First-principles data

formula	symmetry	case	method	remark	result
wurtzite GaN	P63mc	interstitial Ta, in its lowest form at each charge	DD-r2SCAN	the same atoms are lower as another defect; not checked against measurements	(3+/2+) defect level above the top of the valence band 2.39 eV; pressure coefficient of the energy separation from the VBM up to the (+3/+2) level 0 meV/GPa; d(EC − ET)/dp, +3/+2 level 38 meV/GPa
tetragonal CuAl2	I4/mcm	Rh-for-Cu substitution	PBEsol on r2SCAN geometries	not checked against measurements	heat of solution of rhodium (references: bulk Rh and bulk Cu) -1.53 eV
H-loss channel forming RuHCl⁻ in DEA to gaseous RuH2Cl	-	-	B2GP-PLYP-D3(BJ)//ωB97X-D3(BJ)	not checked against measurements; a species has a lower, rearranged form	thermochemical threshold Eth(0 K) 0.20 eV
tetragonal Y2MgGe2	P4/mbm	geometry optimized at the r²SCAN level	r2SCAN + Boltzmann transport with a constant mean free path	this method missed its lab check; the bands' parts of the mean Hall coefficient nearly cancel, so unequal scattering could change even its sign	initial slope dρ_H/dB of the ordinary Hall resistivity for B ∥ a at 295 K (negative if electron-like) -3.08 ×10⁻¹⁰ m³/C; ordinary weak-field Hall coefficient at 295 K with the field along the c axis (negative for electron-like carriers) 18.0 ×10⁻¹⁰ m³/C; directionally averaged low-field Hall coefficient R0 at T = 295 K 3.95 ×10⁻¹⁰ m³/C
N at the (10-11)[1-210] symmetric tilt grain boundary in hcp Ru	-	interstitial occupancy, solute areal density of 2.53×10¹⁴ cm⁻²	LAK + Landauer transport	the same calculation in r2SCAN missed its lab check on pure metals' clean boundaries	additional specific resistance due to the solute 0.181 fΩ m²; specific resistance (resistance × area) 0.468 fΩ m²; mean electron reflectance 43.2 %; area-normalized Landauer conductance 0.9244 ×10¹⁵ S/m²
amorphous SiBCN with 8% H (modelled as Si28B24N54C8H10)	-	reaction B-C + H2 → B-H + H-C of one molecule with one B-C bond, mean over 3 typical bonds	rev-vdW-DF2 on r2SCAN+rVV10 geometries	the same calculation in r2SCAN+rVV10 missed its lab check on reaction energies; the glass is a bond-switching model; this glass's gap and easiest reactions may be those of defects	ΔE_rxn (vs. free molecule + empty glass, negative = favourable) 0.55 eV
bond scission of adsorbed HCN that gives CN* and H* on copper (111)	-	-	r2SCAN+rVV10//rev-vdW-DF2	not checked against measurements	ΔE_rxn (species adsorbed separately) -0.55 eV
InGaZnO4	P2/m	Zn on Ga's site next to Zn on Ga's site, Ga and Zn ordered in rows, charge -1, spin 1/2, about Cs symmetry, nucleus: In with 6 O at 2.16 to 2.21 Å, 3.28 Å from the atom with the most spin	DFT-HSE06	the isotropic part lacks core polarization	principal ¹¹⁵In hyperfine coupling constant of smallest magnitude -13.1 MHz; intermediate-magnitude principal value of the ¹¹⁵In hyperfine tensor -13.1 MHz; A(¹¹⁵In) principal value (largest in magnitude) -13.3 MHz
a-InGaZnO (In:Ga:Zn = 1:2:1)	-	Ga atom (bonded to 4 O; 3.87 Å from the defect) at an O vacancy (charge 0; the missing O was bonded to 1 In and 2 Ga; nearest metals Ga at 1.4 Å, In at 1.7 Å, Ga at 2.9 Å, Zn at 3.3 Å and Ga at 3.4 Å)	DFT-r2SCAN	not checked against measurements; a learned potential made the glass; with the core hole its sign may differ	initial-state gallium 1s core-electron binding energy minus its mean value in the film without defects -0.10 eV; ΔEB(Ga 1s, initial state) with respect to the same site in the defect-free cell 0.06 eV
amorphous HfO2 between TiN(001) electrodes with 5.2 more O per nm²	-	Hf atom (bonded to 6 O at 1.96 to 2.54 Å; 2.6 Å from the defect's centre; 5.5 Å into the amorphous HfO2 from the electrode's outer plane) at an O vacancy (4.2 Å into the amorphous HfO2 from the electrode's outer plane) in a stack	r2SCAN ΔSCF	atoms' shifts narrowly missed their lab check; one small model of the interface; the stack has a lower, rebuilt form; includes a wider rearrangement of the stack; atoms move off their sites; the defect has rebonded away from its first site; the frozen core made Hf's shifts 21% too large in test molecules	Hf 4f core-level shift relative to the same atom in the defect-free structure 0.31 eV
splitting of adsorbed MoOI4 into adsorbed MoOI3 and one iodine adatom on the silicon-terminated (10-11) plane of hexagonal MoSi2	-	-	RPBE//rev-vdW-DF2	this method puts whole depositions too far uphill; the surface itself rearranges	ΔE_rxn (species adsorbed separately) -0.87 eV
surface reaction CH2CHCH(CH2)O(ads) + O(ads) → CH2CH(O)CHCH(ads) + OH(ads) on Mo(110)	-	-	r2SCAN+rVV10//rev-vdW-DF2	the same calculation in rev-vdW-DF2 missed its lab check	reaction barrier referenced to the separately adsorbed reactants 1.29 eV
gaseous Si(OMe)3	-	name: trimethoxosilicon	ωB97M-V without VV10//ωB97X-D3(BJ)	not checked against measurements	isotropic static electronic polarizability 12.0 Å3
gas-phase oxidative addition CoCp(CO) + SiH2Cl2 → CoH(SiHCl2)Cp(CO)	-	-	ωB97M-V//ωB97X-D3(BJ)	this method missed its lab check on transition metals' reaction enthalpies	H(products) − H(reactants) at 298 K -91.0 kJ mol⁻¹; free enthalpy of reaction ΔrG at 100 °C and 1 bar -17.7 kJ mol⁻¹; free enthalpy of reaction ΔrG at 200 °C and 1 bar 2.6 kJ mol⁻¹; free enthalpy of reaction ΔrG at 300 °C and 1 bar 22.8 kJ mol⁻¹; free enthalpy of reaction ΔrG at 400 °C and 1 bar 42.9 kJ mol⁻¹
a-InGaZnO (In:Ga:Zn = 1:3:2)	-	Ga atom (bonded to 5 O at 1.86 to 2.23 Å), quenched, defect-free, sample ID 5	r2SCAN with semicore states	such values missed their lab check; a learned potential made the glass	quadrupole interaction constant C_Q of the ⁷¹Ga nucleus -14.9 MHz
a-In-Ga-O (cation ratio In:Ga = 2:1)	-	O atom (neighbours Ga at 1.87 Å (which has 5 O), Ga at 1.99 Å (5 O), In at 2.08 Å (6 O); 2.54 Å from the defect) at interstitial H (charge -1; as H on metal; nearest metals In at 1.9 Å, In at 1.9 Å, Ga at 2.5 Å, Ga at 2.6 Å and In at 3.2 Å)	r2SCAN ΔSCF	not checked against measurements; a learned potential made the glass; usually not the lowest form at this charge; includes a lasting rearrangement of the glass; without the cell's charged background, about 0.2 eV higher per unit of positive charge	ΔEB(O 1s) with respect to the pristine-film O average -0.49 eV